Calculated properties

- low-density a-InGaZnO$_{4}$ (ρ = 5.24 g/cm³), Zn atom (bonded to 5 O; 2.67 Å from the defect) at interstitial H (charge -1; as H on metal; nearest metals In at 1.8 Å, Zn at 2.7 Å, Zn at 2.7 Å, Ga at 2.9 Å and Ga at 3.3 Å): r2SCAN (remark: not checked against measurements; a learned potential made the glass; usually not the lowest form at this charge; without the cell's charged background, about 0.2 eV higher per unit of positive charge; with the core hole its sign may differ) Zn 1s BE shift (initial state only) vs. mean Zn BE of the defect-free film 0.23 eV, initial-state Zn 1s core-level binding energy shift relative to the same atom in the defect-free structure -0.15 eV